Q: What does DFT (r2SCAN) give for YCo2In in Pmma?
A: The elongation ratio of the Wulff shape is 1.05, the equilibrium morphology flatness is 1.5, the Wulff area fraction of the main facet family is 37 %, the weighted surface energy of the Wulff shape is 1.29 J/m2, the 5 nm particle formation energy is -0.098 eV atom⁻¹ and the equilibrium morphology sphericity is 0.90.